At the HISS level, L21 GdInPd₂(110) surface (film 4.8 angstroms in thickness) shows a magnetization M of 1.8 Bohr magnetons per atom.
According to GGA-PBEsol, AlPt₂(100) surface (#62) (film 5.4 angstroms in thickness) (remark: doubtful: this method may have relaxed the cell to another structure than the given one) has an average DOS within approximately ±0.2 eV of the Fermi level of 0.632 states/eV per atom.
According to PET-OMat-S (machine-learned potential), a neutral nickel vacancy defect (site 1 of 2) in CoNi₃Si₈ (#69) (24-atom simulation cell, with respect to the elemental phases) has a formation energy of 2.5 eV.
At the PBEsol+SOC level, Fe₃SiZr₂(101̄0) surface (#194) (film 4.3 angstroms in thickness) shows a work function φ of 3.7 eV.
According to r²SCAN, LaOSe₂Te (#129) has an a-axis length of 4.144 Å, a unit cell dimension c of 13.94 Å, a crystal density of 6.112 g/cc, an average nearest-neighbour interatomic distance of 2.568 Å and a minimum interatomic distance of 2.403 Å.
At the SevenNet-0 (machine-learned potential) level, MnMoNbTa(110) surface (#216) (film 4.4 angstroms in thickness) shows a surface energy of 2.4 J m⁻².
At the HSE level, a neutral zinc vacancy defect in CdMgO₄Zn₂ (#111) (32-atom simulation cell, with respect to the elemental phases) (remark: doubtful: it includes the strain energy of another functional's geometry) shows a formation energy of 7.0 eV.
According to GGA-PBEsol, O₄TiW(110) surface (#109) (film 11.9 angstroms in thickness) has an average DOS within approximately ±0.2 eV of the Fermi level of 0.507 states/eV per atom.
According to HSE, the (100) surface of NaAuO2 (Cmcm) (3.6 Å film) has a calculated band gap of 3.4 eV.
According to r²SCAN, tellurium substituting for chlorine in ClKO₂ (#63) (site fraction 1/8) has a substitution energy of -1.6 eV.
According to MACE-MPA-0 (machine-learned potential), FeCuPd8Pt (Cm) has an incompressibility of 167 GPa.
At the r2SCAN+SOC level, a neutral H interstitial in TaNbMo5P7 (P3m1) (42-atom cell) shows an average DOS within approximately ±0.4 eV of the Fermi level of 0.406 states/eV per atom.
At the r²SCAN level, In₁₅V (#5) (well-separated dopants) shows an average DOS within approximately ±0.4 eV of the Fermi level of 0.480 states/eV per atom, a spin polarization P close to the Fermi level of 10.15 %, a net magnetic moment of the simulation cell (spin only) of 6.741 μB and a largest local magnetic moment (spin contribution) of 3.083 μB.
At the mBEEF level, AgBa₄Hf₂Li₃S₁₀ (#1) shows a calculated band gap of 1.3 eV.
At the optB86b-vdW level, Li3Lu3SeS5 (Cm) (remark: doubtful: it includes the strain energy of another functional's geometry) shows an enthalpy of formation of -2.0 eV atom⁻¹.
At the GGA-PBEsol level, Co₃Ti (#139) shows an a-axis length of 3.553 Å, a unit cell dimension c of 7.205 Å, a crystal density of 8.204 g/cc, an average nearest-neighbour interatomic distance of 2.512 Å and a minimum interatomic distance of 2.512 Å.
According to GGA-PBEsol, a neutral strontium vacancy defect in F₆PdSr (#148) (32-atom simulation cell, with respect to the elemental phases) has a formation energy of 12.4 eV.
According to r2SCAN+rVV10, manganese substituting for nickel in nickel bismuthide (#63) (site fraction 1/12) has an average DOS within approximately ±0.4 eV of the Fermi level of 0.612 states/eV per atom, a spin polarization P close to the Fermi level of -6.19 %, a net magnetic moment of the simulation cell (spin only) of 4.478 μB and a largest local magnetic moment (spin contribution) of 3.947 μB.
At the HSE level, ZrTaW4 (P63mc) shows an enthalpy of formation of 0.0 eV atom⁻¹.
According to r²SCAN, phosphorus substituting for arsenic in AsBa₂ (#139) (site fraction 1/10) has a substitution energy of 0.3 eV.
At the HSE level, Cu₂Pd₃ (#139) shows a calculated band gap of 0.0 eV.
According to HSE, the (110) surface of Au4Ag3Al (P4/mmm) (4.2 Å film) has a calculated band gap of 0.0 eV.
At the r2SCAN+SOC level, PtTa₈(100) surface (#139) (film 4.8 angstroms in thickness) shows a work function φ of 3.7 eV.
At the GGA-PBEsol level, AgSnTe₃Y(001) surface (#11) (film 9.4 angstroms in thickness) shows a VBM depth below vacuum of 5.1 eV.